{"formula": "tetragonal Mg₅CdAs (magnesium cadmium arsenide)", "sg": "No. 123", "xc": "r2SCAN+rVV10", "mass density [g/cc]": 3.38, "ΔE vs. competing phases [meV per atom]": 139, "E_coh [eV/atom]": 2.10, "total density of states (TDOS) at EF [per eV per atom]": 0.36}
{"formula": "monoclinic PbBeB₂O₅", "sg": "No. 14", "xc": "r²SCAN", "net magnetic moment μ [Bohr magnetons per atom]": 0.00}
{"formula": "orthorhombic NbRhGe (niobium rhodium germanide)", "sg": "No. 62", "xc": "r²SCAN", "current spin polarisation (positive for majority spin) [%]": 0.0, "ωp,min over all directions [eV]": 1.45, "ωp (maximum over directions) [eV]": 1.78, "ρλ product [10⁻¹⁶ Ω m²]": 55.9, "best-axis ρλ product [10⁻¹⁶ Ω m²]": 47.9, "resistivity–mean free path product along the least favorable axis [10⁻¹⁶ Ω m²]": 67.4}
{"formula": "tetragonal BiPtBr (bismuth platinum bromide)", "sg": "No. 129", "xc": "isotropic Eliashberg theory in PBEsol", "superconducting Tc within the isotropic approximation to Eliashberg theory [K]": 1.3}
{"formula": "monoclinic SrSnP₂Se₆", "sg": "No. 4", "xc": "r2SCAN+rVV10", "lowest optical phonon frequency at Γ [cm^-1]": 30, "maximum phonon frequency ω_max at Γ (with NAC) [cm^-1]": 481, "average frequency of the IR-active modes [cm^-1]": 54}
{"formula": "cubic Ba₂TiSnO₆ (barium titanium tin oxide)", "sg": "No. 225", "case": "temperature: 600, doping: 21", "xc": "scattering in proportion to the density of states in r2SCAN with spin-orbit coupling", "thermoelectric power for 10²¹ electrons/cm³ at 600 K assuming a relaxation time inversely proportional to the density of states [uV/K]": -224, "S (p-type, 10²¹ cm⁻³, 600 K, 1/τ ∝ DOS) [uV/K]": 189}
{"formula": "monoclinic SbSCl", "sg": "No. 12", "xc": "r2SCAN+D4", "formation energy per atom [eV/atom]": -0.65}
{"formula": "monoclinic AgPO₃", "sg": "No. 14", "xc": "r2SCAN+rVV10", "remark": "without LO-TO splitting", "highest optical phonon frequency at Γ [cm^-1]": 1240}
{"formula": "tetragonal Ag₅(PO₄)Te", "sg": "No. 129", "xc": "HSE06", "net magnetic moment μ [Bohr magnetons per atom]": 0.00}
{"formula": "tetragonal Sn₂Nb₂O₇ (tin niobium oxide)", "sg": "No. 80", "xc": "r²SCAN", "net magnetic moment μ [Bohr magnetons per atom]": 0.00}
{"formula": "PdBi4I2", "sg": "I4/mcm", "xc": "r2SCAN+rVV10", "average volume per atom [A^3/atom]": 34.6}
{"formula": "trigonal TlTiSbO₆", "sg": "No. 149", "xc": "r²SCAN", "formation energy per atom [eV/atom]": -1.91}
{"formula": "cubic Mo₆RuAs (molybdenum ruthenium arsenide)", "sg": "No. 200", "xc": "r²SCAN", "formation energy per atom [eV/atom]": -0.01}
{"formula": "ZnBeSe2", "sg": "I-42d", "xc": "HSE06", "net magnetic moment μ [Bohr magnetons per atom]": 0.00}
{"formula": "rhombohedral RbK₂Au₃P₂ (rubidium potassium gold phosphide)", "sg": "No. 166", "xc": "r²SCAN", "hole effective mass in the heaviest direction [m0]": 0.89, "density of states effective mass of holes mdh [m0]": 2.12, "energy separation between the highest and second-highest valence bands at the VBM k-point [eV]": 0.68, "smallest energy separation to the next band among states near the valence band maximum [eV]": 0.26}
{"formula": "XeCl2", "sg": "Ibam", "xc": "HSE06", "theoretical bandgap [eV]": 3.98}
{"formula": "cubic Th-Sc compound ThSc", "sg": "No. 227", "xc": "r2SCAN+rVV10", "net magnetic moment μ [Bohr magnetons per atom]": 0.00}
{"formula": "rhombohedral Y-Cd compound Y₂Cd₁₇", "sg": "No. 166", "case": "non-spin-polarized", "xc": "r²SCAN", "average volume per atom [A^3/atom]": 22.2}
{"formula": "TlCN", "sg": "R3m", "xc": "r²SCAN", "remark": "without LO-TO splitting", "highest optical phonon frequency at Γ [cm^-1]": 2106}
{"formula": "Lu3H2O3I", "sg": "R3m", "xc": "r2SCAN+D3", "mass density [g/cc]": 8.93, "ΔE vs. competing phases [meV per atom]": 104}
{"formula": "CsIF", "sg": "I4/mmm", "xc": "r²SCAN", "average volume per atom [A^3/atom]": 35.1}
{"formula": "orthorhombic Ba₂TiO₄ (barium titanium oxide)", "sg": "No. 63", "xc": "r²SCAN", "mass density [g/cc]": 5.96, "ΔE vs. competing phases [meV per atom]": 15, "E_coh [eV/atom]": 6.15, "lab value": "Ba2TiO4 (P21/c): density = 5.3 g/cm³ (pycnometric)"}
{"formula": "tetragonal CaCu₂Si₂ (calcium copper silicide)", "sg": "No. 139", "xc": "r2SCAN, for the best-conducting or the mean polarisation", "energy of the lowest-lying plasmon mode for the most conducting or the mean polarization [eV]": 14.86}
{"formula": "monoclinic SnF₂ (tin fluoride)", "sg": "No. 15", "xc": "r²SCAN", "mass density [g/cc]": 4.90, "ΔE vs. competing phases [meV per atom]": -22, "E_coh [eV/atom]": 4.05, "lab value": "SnF2 (monoclinic, C2/c): density = 4.875 g/cm³ (single crystal, 293 K, X-ray)"}
{"formula": "PbGe2Br3Cl3", "sg": "P1", "xc": "optB86b-vdW", "net magnetic moment μ [Bohr magnetons per atom]": 0.00}
{"formula": "ZnAl2S4", "sg": "Fd-3m", "xc": "HSE06", "net magnetic moment μ [Bohr magnetons per atom]": 0.00}
{"formula": "cubic ordered Ba₀.₅Sr₀.₅NbO₃", "sg": "No. 225", "xc": "r²SCAN", "spectral width of the transparent region above the lowest plasmon frequency [eV]": 0.55, "hyperbolic bandwidth [eV]": 0.00, "chroma C*": 81, "lightness in CIE L*a*b* colour space": 59, "redness (a*)": 60, "CIE b*": 54}
{"formula": "cubic ordered LaAs₀.₂₅P₀.₇₅", "sg": "No. 221", "case": "temperature: 300", "xc": "PBEsol", "thermopower of the undoped material at 300 K agreed on by both scattering models [uV/K]": -28}
{"formula": "Li2BiCuCl6", "sg": "R3", "xc": "r²SCAN", "ε∞": 3.85}
{"formula": "tetragonal SrMg₂Si₂ (strontium magnesium silicide)", "sg": "No. 139", "xc": "r²SCAN", "mass density [g/cc]": 2.83, "ΔE vs. competing phases [meV per atom]": -5, "E_coh [eV/atom]": 3.29, "total density of states (TDOS) at EF [per eV per atom]": 0.22}
{"formula": "calcite-type GaBO₃", "sg": "No. 167", "xc": "HSE06", "theoretical smallest direct band-gap energy Eg,dir [eV]": 6.24, "mass density [g/cc]": 4.98, "ΔE vs. competing phases [meV per atom]": -11}
{"formula": "monoclinic Ge₂Te₃I₄", "sg": "No. 12", "xc": "r2SCAN+D4", "mass density [g/cc]": 5.18, "ΔE vs. competing phases [meV per atom]": 70}